DFT results

compound, symmetry, case, theory, remark, isotropic ⁷³Ge hyperfine coupling a [MHz], axial ⁷³Ge hyperfine coupling b (A∥ = a + 2b) [MHz]
α-quartz GeO2, -, "Y–F complex (Y_Ge–F_O), charge +1, spin 1/2, about C1 symmetry, nucleus: Ge with 4 O at 1.73 to 1.74 Å, 4.41 Å from the atom with the most spin", PBEsol on HSE06 geometries, the isotropic part lacks core polarization, 1.20, -0.03
diamond-cubic Ge, No. 227, "Fe on a lattice site (Fe_Ge), at the measured lattice, charge -2, spin 2, about D2d symmetry, nucleus: Ge with 4 Ge at 2.44 to 2.45 Å, 6.18 Å from the atom with the most spin, mean of 8 alike", HSE06, the isotropic part lacks core polarization, -2.06, -0.13